compound  theory  remark  result
cubic TiN(100) deposited on tetragonal NbTe<sub>4</sub>(100)  r2SCAN+rVV10  -  interfacial work of separation 0.886 J m-2; d<sub>min</sub> (film–substrate) 2.84 Å; work function of the film minus that of the substrate -2.03 eV
cubic ZrMo<sub>2</sub>(111)/orthorhombic SrSi<sub>6</sub>N<sub>8</sub>(010) stack  r2SCAN+rVV10 with HSE06 band edges  this method failed a lab check: a barrier's change between two metals on one substrate  Schottky barrier Φ<sub>n</sub> 1.97 eV; Schottky barrier Φ<sub>p</sub> 2.47 eV
Fm-3m BaF2(110) on I41/amd ZrSiO4(100)  r2SCAN+rVV10 with HSE06 band edges  -  valence band offset of the film with respect to the substrate -1.50 eV; conduction band offset of the film with respect to the substrate 0.846 eV
amorphous SiO<sub>2</sub>/HfO<sub>2</sub> interface modified by an oxide layer of 75 at.% Dy and 25 at.% Ga on a cation basis  r²SCAN  a learned potential made the glass  ΔV<sub>th</sub> -0.447 V; extra thickness 2.43 Å; excess energy per cation over the crystalline oxide 0.067 eV
rhombohedral MgAl<sub>2</sub>Se<sub>4</sub>(0001)/cubic UN<sub>2</sub>(111) heterojunction  r2SCAN+rVV10 with HSE06 band edges  -  valence band offset of the film with respect to the substrate -0.205 eV; conduction band offset of the film with respect to the substrate 0.409 eV
tetragonal TeO<sub>2</sub>(110) deposited on monoclinic YTaO<sub>4</sub>(010)  r2SCAN+rVV10  -  interfacial work of separation 0.536 J m-2; d<sub>min</sub> (film–substrate) 2.22 Å; interfacial dipole shift -1.07 eV
tetragonal TaO<sub>2</sub>(100)/orthorhombic AlGaN<sub>2</sub>(100) [wurtzite (11-20)] stack  r2SCAN+rVV10 with HSE06 band edges  this method failed a lab check: a barrier's change between two metals on one substrate  Schottky barrier Φ<sub>n</sub> 1.31 eV; Schottky barrier Φ<sub>p</sub> 3.08 eV
cubic Nb<sub>3</sub>Te(110) deposited on cubic K(110)  r2SCAN+rVV10  -  interfacial work of separation 1.03 J m-2; d<sub>min</sub> (film–substrate) 3.62 Å; work function of the film minus that of the substrate 1.21 eV